Simulation summary

crystal	symmetry	theory	remark	hole mass (harmonic mean over directions) [m_e]
GeZrO₃	R3m	r²SCAN-L	-	1.578
InGa₅BP₇	R3m	AK13	doubtful: the gap is so narrow that the bands may be inverted	0.452